Calculated properties

Task: estimate the GGA-PBEsol result for a neutral Ba self-interstitial (Ba_i) in AlPd6Ba2B in C2/m, monoclinic (periodic cell with 30 atoms).
Answer: largest shift of a host atom 2.335 Å

Q: What does HSE give for the (10-10) surface plane of In3AuNi2Y3 in P-62m, hexagonal (6.5 Å thick film)?
A: The work function is 3.33 eV.